Task: estimate the PET-OMAD-S (machine-learned potential) result for AgCu3S2 (space group R-3m).
Answer: lowest zone-centre optic mode frequency (negative when imaginary) -42.65 1/cm

Task: estimate the rVV10 result for C22H18N2O2S4 (space group P2_1/c) (at 2 GPa).
Answer: lowest zone-centre optic mode frequency (negative when imaginary) 29.21 1/cm

Q: What does SevenNet-l3i5 (machine-learned potential) give for Mo3V2 (space group P4/mmm)?
A: The lowest zone-centre optic mode frequency (negative when imaginary) is 46.91 1/cm.

Task: estimate the PET-OMat-S (machine-learned potential) result for Ni6AlS2 (space group I4mm).
Answer: lowest zone-centre optic mode frequency (negative when imaginary) 40.30 1/cm

Q: What does LDA give for VNi3 (space group P6_3/mmc)?
A: The lowest zone-centre optic mode frequency (negative when imaginary) is 152.5 1/cm.

Q: What does LDA give for a sheet of HfS2 (hafnium disulphide)?
A: The lowest zone-centre optic mode frequency (negative when imaginary) is 154.0 1/cm.

Q: What does PBEsol give for Ca2Ni3Ga (space group R-3m)?
A: The lowest zone-centre optic mode frequency (negative when imaginary) is 56.43 1/cm.

Q: What does SevenNet-l3i5 (machine-learned potential) give for MgCd2Zn3Te6 (space group P3m1)?
A: The lowest zone-centre optic mode frequency (negative when imaginary) is 19.87 1/cm.

Task: estimate the PET-MAD-S 1.6 (machine-learned potential) result for Zr12In2BiPb (space group Fm-3).
Answer: lowest zone-centre optic mode frequency (negative when imaginary) 84.05 1/cm

Task: estimate the PET-MAD-S 1.6 (machine-learned potential) result for Sc2PdCu2 (space group I4/mmm).
Answer: lowest zone-centre optic mode frequency (negative when imaginary) 113.9 1/cm

Task: estimate the MACE-MPA-0 (machine-learned potential) result for BaCoO2H (space group P4/mmm).
Answer: lowest zone-centre optic mode frequency (negative when imaginary) -287.0 1/cm

Q: What does PBEsol give for Hf3ZrBi2P2 (space group P3m1)?
A: The lowest zone-centre optic mode frequency (negative when imaginary) is 70.15 1/cm.